DFT results

r2SCAN+D3(BJ)-ATM run on KNaAu2Se2 in Amm2, #38, neutral Au_K, simulation box of 24 atoms finished: calculated widest gap near the Fermi level = 2.038 eV, calculated gap between filled and empty levels = 2.038 eV
CAM-B3LYP run on NiTi2O5 in Cmcm, #63, neutral V_O (next to 2 Ni and 2 Ti), simulation box of 48 atoms (remark: doubtful) finished: calculated widest gap near the Fermi level = 3.036 eV
HSE06 hybrid DFT run on Ga3PSb2 in R3, neutral O interstitial, 24-atom cell finished: calculated widest gap near the Fermi level = 0.584 eV, calculated gap between filled and empty levels = 0.584 eV
MS-B86bl run on Na6S2O9 in I4/mmm, #139, neutral V_O (6-fold site), simulation box of 34 atoms (remark: doubtful) finished: calculated widest gap near the Fermi level = 1.859 eV